Simulation summary

Within r²SCAN+rVV10, a surface Si atom (bonded to 2 Si and 4 Ti, and to Pt of the adsorbate; level with the adsorbate-free surface's top heavy atom; one of 2 alike) beside reacted Pt(MeCp)Me3 (split into C3H9Pt (on Si and Ti) and C6H7 (on Ti)) on clean C54 TiSi2(001) surface (0.64 nm⁻² coverage) (remark: the thin slab distorts; the surface is metastable, as it has a lower form; other products may be lower) is found to have a shortest Si-Si bond distance of 2.48 Å, a length of the longest silicon–silicon bond of 2.60 Å, a shortest Si-Ti bond distance of 2.55 Å, a maximum Si–Ti bond length of 2.87 Å and a distance from surface Si to the bonded Pt atom of the adsorbate of 2.47 Å.
Within r²SCAN with HSE06 band edges, indium on the silicon site (In(Si)) in β-SiC (at the chemical-potential limit giving the lowest formation energy, Δμ(In) = 0 eV, Δμ(Si) = -0.59 eV (elemental references)) (remark: not checked against measurements) is found to have a charge-state 0 formation energy (E_F at the VB maximum) of 4.20 eV, a charge-state -1 formation energy (E_F at the VB maximum) of 4.79 eV and an energy of defect formation with the Fermi level at the gap centre of 3.68 eV.
the gas-phase reaction SiBr4 → SiBr3 + Br was studied in CCSD(T)//PBE0-D3(BJ), where its enthalpy of bond dissociation at 298 K equals 366.7 kJ/mol.
cation-codoped polar orthorhombic ZrO2 containing Y (12.5% of cation sites) and Nb (12.5% of cation sites) (zero external stress, one Zr24Y4Nb4O64 SQS supercell, one domain, index 1 for the long axis and 3 for the polar axis, pointing along P relative to fluorite) was studied in DFT-PBEsol (remark: not checked against measurements), where its elastic stiffness constant C11 equals 319 GPa, its elastic stiffness constant C22 equals 353 GPa, its elastic stiffness constant C33 equals 339 GPa, its elastic stiffness constant C23 equals 117 GPa, its elastic stiffness constant C13 equals 96 GPa and its elastic stiffness constant C12 equals 125 GPa.
an isolated pair of neutral Sr and Y atoms (lowest electronic state found, head-on collision, by centre-of-mass energy) was studied in scalar-relativistic LDA (remark: not checked against measurements), where its minimum approach distance at an energy of 1 eV equals 2.350 Å, its minimum approach distance at an energy of 3 eV equals 2.097 Å, its minimum approach distance at an energy of 10 eV equals 1.786 Å, its minimum approach distance at an energy of 30 eV equals 1.499 Å, its minimum approach distance at an energy of 100 eV equals 1.181 Å and its minimum approach distance at an energy of 300 eV equals 0.904 Å.
Within RPBE ΔSCF on r²SCAN+rVV10 geometries, an Al atom (bonded to 2 C and Cl, and to 3 Mo of the surface) of intact adsorbed AlMe2Cl on bare Mo(110) (coverage 0.89 per nm²) (remark: not checked against measurements; at best metastable, as a reacted form is lower) is found to have an Al 2p3/2 core-electron binding energy shift (ΔCEBE) relative to Al attached to 2 C and Cl in an isolated (CH3)2AlCl molecule, once the adsorbate-free surface's work function is added of -3.08 eV.
InGaZnO4 (R3m) with B on 25% of the In sites (3.1×10²¹ cm⁻³) (crystal with Ga and Zn in separate layers, periodic array of neutral dopants, at the undoped r2SCAN lattice, site symmetry m, no spin-orbit coupling) was studied in TASK on r²SCAN geometries (remark: the same calculation in HSE06 missed its lab check; the host is distorted throughout the cell), where its calculated doping-induced band gap change between the host-like band edges equals 0.201 eV.
An O atom (bonded to 2 In and 1 Zn; 3.11 Å from the defect) at interstitial H (charge -1; as a hydroxyl; nearest metals Ga at 2.4 Å, Zn at 2.7 Å, Ga at 2.8 Å, Zn at 2.8 Å and Zn at 3.0 Å) in amorphous In-Ga-Zn-O (In:Ga:Zn = 3:1:1) was studied in HSE06 on r²SCAN geometries (remark: such values missed their lab check; a learned potential made the glass; it may ionize in a larger cell; metals trap two of the electrons, and in HSE06 such forms are almost never as stable as charge +1; includes a lasting rearrangement of the glass), where its ¹⁷O C_Q equals 4.98 MHz.
gaseous Mo(EtCp)2⁺ (quartet, cation of: bis(ethylcyclopentadienyl)molybdenum) was studied in ωB97X-D3(BJ), where its smallest molybdenum–carbon internuclear separation (central atom to ligand) equals 2.314 Å, its longest Mo–C distance from the central atom to a ligand equals 2.340 Å and its EtCp-Mo-EtCp angle equals 175 degrees.
the gas-phase reaction Cu(hfac)2(NHMe2) → Cu(hfac)2 + HNMe2 (hfac: hexafluoroacetylacetonato) was studied in PBE0-D3(BJ) (remark: this method missed its lab check), where its enthalpy of bond dissociation at 298 K equals 78.4 kJ/mol and its entropy of reaction, ΔS_rxn (T = 298 K, P = 1 bar) equals 158 J/(mol K).
the reaction Ru(cyclo[CCHCHCHCHCH])* → Ru* + cyclo[CCHCHCHCHCH]* on Ru/Si-terminated CsCl-type RuSi(110) was studied in harmonic transition-state theory on rev-vdW-DF2 (remark: this method missed its lab check on barriers), where its log10(k_1/s⁻¹), forward step, T = 200 °C equals 0.2, its log10(k_1/s⁻¹), forward step, T = 300 °C equals 2.4, its log10(k_1/s⁻¹), forward step, T = 400 °C equals 3.9 and its log10(k_rev/s⁻¹) at 300 °C, per site at unit coverages equals 8.0.
a single Cu adatom at a close-packed step, with Mn in every second site of its edge, of Cu(100) was studied in DFT-PBEsol (remark: the added element's arrangement is assumed), where its closest Cu contact distance at the base of the step equals 2.37 Å, its QTAIM charge at the foot of the step equals -0.03 e and its absolute Hirshfeld spin moment at the foot of the step equals 0.00 Bohr magnetons.